At the LC-ωPBE-D3(BJ)/SMD//B3LYP-D4 level, the aqueous cleavage of the Si-O bond of Si(OH)3-OC(O)CH3 (a cluster model of deposited SiO2) by HF2⁻ (plus 3 explicit H2O, etchant conc. 1 M, proceeding associatively) (remark: this method missed its lab check) shows a reactant-complex free energy at 25 °C, referenced to the free reactants of 12.6 kJ/mol, a Gibbs free energy difference ΔG at 25 °C of transition state 1 (Si-F formation accompanied by H transfer) with respect to the sum of the isolated reactants of 35.2 kJ/mol, a Gibbs free energy change for forming the intermediate adduct from the separated reactants at 25 °C of 3.9 kJ/mol, a free energy of the second transition state (Si–O bond breaking and hydrogen transfer) with respect to the isolated reactants at 25 °C of 15.9 kJ/mol and a ΔG_PC relative to isolated reactants (T = 25 °C) of -13.4 kJ/mol. At the HSE06 level, F on O's site next to Ti on Hf's site in HfSiO4 (I41/amd) (charge -1, spin 1, about Cs symmetry, nucleus: O with 1 Si at 1.60 Å, 1 Hf at 2.17 Å and 1 Ti at 2.19 Å, 2.19 Å from the atom with the most spin, mean of 2 alike) shows a N_p↑ − N_p↓ in the atom's PAW sphere of -0.001 electrons. According to HSE06, a nitrogen interstitial in bromellite (beryllium oxide) (defect charge of -1) has a N self-force constant along the softest principal axis of 19.3 eV/Å², an on-site force constant of N along the intermediate principal axis of 36.6 eV/Å² and an on-site force constant of N along the stiffest direction of 53.7 eV/Å². According to r²SCAN+rVV10, the band of the O-H stretch of weakly hydrogen-bonded OH bonded to Si (one mode per cell) at the reacting site after the step O-MoCl4* + H2S → O-MoCl3(SH)* + HCl (earlier: MoCl5 binds at O-H and loses Cl as HCl) on hydroxylated (101) face of α-cristobalite SiO2 with 4.9 OH nm⁻² present as single silanols (1.6 nm² per periodic cell) (remark: such values missed their lab check in r2SCAN+rVV10; the product may have lower forms; rough for a hydrogen-bonded group) has a fundamental frequency in the Morse oscillator model of 3486 1/cm. According to LAK on r²SCAN geometries, an O atom (bonded to 4 In and 1 Zn; to 3 In and 1 Zn without the defect; 2.93 Å from the defect) at interstitial H (charge -1; as H on metal; nearest metals In at 1.8 Å, In at 1.9 Å, In at 3.0 Å, In at 3.4 Å and Zn at 3.7 Å) in amorphous indium-zinc oxide (2:1 In:Zn) (remark: such values missed their lab check; a learned potential made the glass; usually not the lowest form at this charge; includes a lasting rearrangement of the glass) has a nuclear quadrupole coupling constant C_Q of ¹⁷O of 2.46 MHz. According to r²SCAN, the 102 O atoms in amorphous indium gallium zinc oxide with an atomic ratio of In:Ga:Zn = 3:2:1 (melt-quench model no. 7, without defects) (remark: not checked against measurements; a learned potential made the glass) has an average initial-state chemical shift in O 1s binding energy for the 3 sites that are 3-fold coordinated by indium, referenced to the mean over all oxygen sites of -0.14 eV, a mean initial-state 1s binding energy of the 11 O atoms bound to 3 In and 1 Ga minus that of all O atoms of 0.03 eV, a mean initial-state 1s binding energy of the 5 O atoms bound to 3 In and 1 Zn minus that of all O atoms of -0.04 eV, an average initial-state chemical shift in O 1s binding energy for the 8 sites that are 4-fold coordinated by indium, referenced to the mean over all oxygen sites of 0.10 eV, a mean initial-state 1s binding energy of the 8 O atoms bound to 1 In and 2 Ga minus that of all O atoms of 0.13 eV and a mean initial-state O 1s BE shift from the all-site mean for the 11 sites with 1 In, 1 Ga and 1 Zn nearest neighbours of -0.14 eV. At the r²SCAN level, C on Si's site next to C on Si's site in 3C-SiC (F-43m) (in its lowest form at each charge) (remark: not checked against measurements) shows a lowest principal elastic dipole moment at charge +2 and E_F = E_v (positive sign: defect expands the lattice) of -27.8 eV, an intermediate principal value of the elastic dipole tensor (positive = expansive) for charge state +2, Fermi level at the VBM of -25.5 eV and a maximum principal elastic dipole, charge +2, E_F − E_VBM = 0 (positive for expansion) of -7.9 eV. At the r²SCAN ΔSCF level, a defect pair of a zirconium dopant on a lanthanum site and a nitrogen dopant on an oxygen site in hexagonal lanthanum oxide (P-3m1, trigonal) (charge -2, on the O site with 6 La at 2.73 Å, atom: N with 1 Zr at 2.09 Å and 5 La at 2.69 to 3.25 Å, part of the defect) (remark: such values missed their lab check) shows a N 1s binding energy minus that of nitrogen substituting for oxygen in charge state -1 of 0.11 eV, a N 1s initial-state CLS vs. N_O (q = -1) of 0.25 eV and a final-state contribution to the N 1s core-level shift relative to N on the O site in charge state -1 of -0.14 eV. According to BEEF-vdW on rescaled rev-vdW-DF2 geometries, Ir substituting for one Rh atom at a depth of 0.2 Å in Al/Rh-terminated RhAl(110) (remark: the same calculation in rev-vdW-DF2 missed its lab check on pure metals; reference state: run without spin, though it may be magnetic) has an E_segr from a like site at 4.3 Å depth to this site (negative if exothermic) of 0.00 eV. According to ωB97M-V//ωB97X-D3(BJ), the gas-phase silylation reaction CoCl2 + Si2H6 → Co(SiH3)Cl + SiH3Cl has an Eckart tunneling correction factor for the highest transition state at 100 °C of 1, an Eckart tunneling correction factor for the highest transition state at 200 °C of 1, an Eckart tunneling correction factor for the highest transition state at 300 °C of 1 and an Eckart tunneling correction factor for the highest transition state at 400 °C of 1. According to r²SCAN+rVV10 on rev-vdW-DF2 geometries, an ordered monolayer of the thiol C10H5F17S (R-SH → RS* + ½ H2, R = 1H,1H,2H,2H-perfluorodecyl) on bare NiAl(110) (2.47 molecules per nm², 2 per cell) (remark: this kind of calculation missed its lab check; such changes were mostly too negative) has a ΔWF upon coating of -0.02 eV. According to r²SCAN+rVV10, the band of the Si-N stretch of NH2 bonded to Si (mixed with the motion of the slab's own bonds; 3 modes per cell) at the reacting site after the step N-H* + Hf(MeCp)2Me(OMe) → N-Hf(MeCp)2(OMe)* + CH4 on β-Si3N4(0001) functionalized with NH2 at 6.0/nm² and NH at 6.0/nm² (1.5 nm² per periodic cell) (remark: the product may have lower forms) has an average length of the bonds undergoing the stretching vibration of 1.723 Å, a longitudinal Cartesian force constant between the bonded atoms of 20.6 eV/Å² and a relative contribution of the named vibration to the band of 66 %. According to PBE0-D3(BJ)/SMD//B3LYP-D4, Ge-H oxidation of GeH3-H by ClO⁻(aq) (microsolvated by 3 additional waters, 1 mol/L etchant, concerted oxidation) (remark: this method missed its lab check; the change with temperature is unreliable; B3LYP-D4 and ωB97M-V disagree, so the saddle may be misplaced; only the oxidant's O transfer was searched, and its Cl transfer may be much faster; ωB97M-V's barriers for Ge and SiGe are far above those from measured etch rates) has a log₁₀(k_TST/s⁻¹) per bond (80 °C, [etchant] = 1 M) of -4.3. At the r²SCAN+rVV10 level, a surface O atom (bonded to H and Al, and to Ta of the adsorbate; level with the adsorbate-free surface's top heavy atom) beside intact adsorbed Ta(NtBu)(NEt2)3 on non-crystalline Al2O3 carrying 7.2 OH per nm² of surface (adsorbed at a surface density of 0.45 × 10¹⁴ per cm²) (remark: one small patch, and a learned potential made the glass; the surface is metastable, as it has a lower form; at best metastable, as a reacted form is lower) shows an internuclear distance of the oxygen-hydrogen bond of 0.96 Å, an internuclear distance of the oxygen-aluminum bond of 1.77 Å and an O(surface)-Ta(adsorbate) bond distance of 2.31 Å. At the LAK on r²SCAN geometries level, a Zn atom (bonded to 5 O at 1.96 to 2.49 Å) in amorphous indium gallium zinc oxide with an atomic ratio of In:Ga:Zn = 1:4:1 (melt-quench model no. 3, without defects) (remark: such values missed their lab check; a learned potential made the glass) shows a ⁶⁷Zn quadrupole coupling constant (C_Q) of 18.3 MHz. At the ωB97M-V/C-PCM//B3LYP-D4 level, aqueous-phase Si–Br bond cleavage by H2O in a Si(SiH3)3–Br cluster representing silicon after halogen etching (associative reaction in pure water with 2 more waters included explicitly) (remark: this method missed its lab check) shows a reactant-complex free energy at 25 °C, referenced to the free reactants of 22.8 kJ/mol, a Gibbs free energy change for forming the intermediate adduct from the separated reactants at 25 °C of 4.1 kJ/mol, a free energy of the second transition state (Si–Br bond breaking and hydrogen transfer) with respect to the isolated reactants at 25 °C of 17.6 kJ/mol and a ΔG_PC relative to isolated reactants (T = 25 °C) of 14.5 kJ/mol. At the r²SCAN level, an O atom (bonded to 3 Ga; 3.85 Å from the defect) at an O vacancy with one H 3.9 Å away (charge +1; as H on metal; the missing O was bonded to 3 Ga; the metals nearest to the vacant site are Ga at 1.8 Å, Ga at 2.1 Å, Ga at 2.4 Å, Ga at 2.9 Å and Ga at 3.2 Å) in amorphous gallium-zinc oxide (5:1 Ga:Zn) (remark: such values missed their lab check; a learned potential made the glass) shows a nuclear quadrupole coupling constant C_Q of ¹⁷O of 5.26 MHz and an EFG tensor asymmetry of 0.77. At the PBEsol level, tetragonal MoSi2(110)/β-Si3N4(0001) coincidence interface with Ti substituting for Si (Γ = 1/0.53 atoms/nm², 3:1 interface supercell, twisted by 29.9°, Si3N4 lattice strained 3.1% and 2.8%) (remark: not checked against measurements; an idealized interface, with no sites tried inside the Si3N4) shows an E_seg at the most stable segregation site, relative to a substitutional site in bulk MoSi2 (negative if bound) of -1.69 eV. According to LC-ωPBE-D3(BJ)/SMD//B3LYP-D4, aqueous H2O attack on the Si-O bond of the Si(CH2Cl)(CH3)2-OSiH3 cluster (silylated oxide or low-k film model) (associative reaction in pure water with 3 more waters included explicitly) (remark: this method missed its lab check; the change with temperature is unreliable) has a log10(k_Eyring/s⁻¹) per bond at 80 °C in pure water of -8.9 and a log10(k_Eyring/s⁻¹) per bond at 160 °C in pure water of -6.6. At the r²SCAN level, a defect pair of a vacancy on the scandium sublattice and an aluminum dopant on a scandium site in cubic scandium oxide (Ia-3, cubic) (minimum-energy configuration at every charge state) (remark: the pair may not be bound; its two charges lie on unlike sites or axes; not checked against measurements) shows a charge-state transition level (0/-3) referenced to the VBM of 1.15 eV, a pressure derivative of the (0/-3) level position above the valence-band maximum of 14 meV/GPa and a pressure coefficient of the energy separation from the (0/-3) level up to the CBM of -6 meV/GPa. According to rev-vdW-DF2, the TS for F penetration into the Co/Si-terminated CoSi(100) surface (most weakly held atom of an adsorbed F layer, 5.1 atoms per nm² (4 per cell), remainder left on the surface, between the shallow (≤ 2.15 Å) and deeper (2.15–4.3 Å) minima, both lowest-energy sites) (remark: the saddle leads to a state with a displaced host atom) has a Δz of F from the topmost clean-surface atoms (positive outward) of -3.57 Å, a nearest-neighbor F–Si distance of 1.75 Å, a nearest-neighbor F–Co distance of 2.08 Å, a nearest-neighbor F–F distance between this atom and the rest of the layer of 6.13 Å and a Bader charge on F of -0.91 e. At the r²SCAN+rVV10//rev-vdW-DF2 level, SiI3N(CH3)2 adsorbed on Si-terminated HfSi(210) (axes b < c < a) (remark: the same calculation in rev-vdW-DF2 missed its lab check; an adsorbate has partly split; some starts fell apart, so it may be short-lived) shows an adsorption energy (negative values indicate binding) of -2.47 eV and a ΔE_form against gas-phase CH4, NH3, SiH4, HI and H2 of -3.00 eV. At the DD-r²SCAN level, a defect pair of a zinc dopant on an aluminum site and a titanium dopant on an aluminum site in wurtzite aluminum nitride (P6_3mc, hexagonal) (minimum-energy configuration at every charge state) (remark: its two charges lie on unlike sites or axes; not checked against measurements) shows a charge-state transition level (0/-1) referenced to the VBM of 4.51 eV, a pressure derivative of the (0/-1) level position above the valence-band maximum of 16 meV/GPa and a pressure coefficient of the energy separation from the (0/-1) level up to the CBM of 28 meV/GPa. According to DD-r²SCAN, a silver dopant on a magnesium site in magnesium oxide (Fm-3m, cubic) (N↑ − N↓ equivalent to 1 μB at q = +2 and 2 μB at q = +1) (remark: the carrier changes its orbital on the way; from an extrapolated curve; such barriers missed their lab check, and real ones can be far lower) has a classical hole trapping barrier from configuration-coordinate potential energy curves, defect charge +1 before capture of 0.01 eV.